According to r²SCAN with HSE06 band edges, Se on Br's site in NdMoO4Br (space group P-1) (site 2i at 0.24 0.03 0.48) (remark: 4f levels left out) has a double donor level (+2/+1) above Ev of 0.28 eV, a double donor level (+2/+1) below Ec of 2.79 eV, a donor level (+1/0) above Ev of 1.45 eV, a donor level (+1/0) below Ec of 1.61 eV, an acceptor level (0/-1) above Ev of 1.78 eV and an acceptor level (0/-1) below Ec of 1.28 eV.
According to HSE06 hybrid DFT, a Ge interstitial in Ag2GeS3 (space group Cmc21) (remark: further charges may be stable) has a transition level (+2/0) above Ev of 0.99 eV and a transition level (+2/0) below Ec of 0.65 eV.
According to r²SCAN+rVV10 with HSE06 band edges, interstitial H in stannite-type Cu2CdGeTe4 has a donor level (+1/0) above Ev of 0.67 eV and a donor level (+1/0) below Ec of 0.02 eV.
At the HSE06 hybrid DFT level, interstitial H in ScAlN2 (space group Pmc21) shows a transition level (+1/-1) above Ev of 2.46 eV and a transition level (+1/-1) below Ec of 1.76 eV.
According to HSE06 hybrid DFT, P on Si's site next to Sb on Si's site in zinc-blende SiGe (space group F-43m) (an ordered alloy) (remark: at or just beyond a band edge in HSE06) has a donor level (+1/0) above Ev of 1.18 eV and a donor level (+1/0) below Ec of -0.09 eV.
According to DD-RSH-CAM, a S vacancy defect in In2GeS4 (space group Pnma) (Wyckoff position 4c at (0.38, 0.25, 0.47)) (remark: further charges may be stable) has a transition level (+2/0) above Ev of 1.02 eV and a transition level (+2/0) below Ec of 0.40 eV.
According to DD-RSH-CAM, Si on the Se site in SiSe2 (space group P21/c) (4e site (0.49, 0.19, 0.73)) has a double donor level (+2/+1) above Ev of 0.59 eV, a double donor level (+2/+1) below Ec of 3.27 eV, a donor level (+1/0) above Ev of 1.33 eV, a donor level (+1/0) below Ec of 2.53 eV, an acceptor level (0/-1) above Ev of 2.66 eV and an acceptor level (0/-1) below Ec of 1.20 eV.
According to r²SCAN with HSE06 band edges, interstitial H in chalcopyrite ZnSiP2 (space group I-42d) has a transition level (+1/-1) above Ev of 1.33 eV and a transition level (+1/-1) below Ec of 0.66 eV.
According to PBE0, an Al vacancy defect in theta-Al2O3 has an acceptor level (0/-1) above Ev of 1.55 eV and a double acceptor level (-1/-2) above Ev of 2.29 eV.
At the HSE06 hybrid DFT level, a substitutional O impurity at the P site in AgIn3P2Se2 (space group P-4m2) shows a donor level (+1/0) above Ev of 0.85 eV and a donor level (+1/0) below Ec of 0.09 eV.
According to r²SCAN with HSE06 band edges, Tm on Ni's site in Ta2Ni3S8 (space group Pbam) (site 4g at 0.15 0.27 0) (remark: further charges may be stable; 4f levels left out) has a donor level (+1/0) above Ev of 1.07 eV and a donor level (+1/0) below Ec of 0.01 eV.
At the DD-RSH-CAM level, a S vacancy defect in Ag10Si3S11 (space group P-1) (2i site at (0.28, 0.16, 0.61)) (remark: further charges may be stable) shows a transition level (+2/0) above Ev of 0.86 eV and a transition level (+2/0) below Ec of 1.56 eV.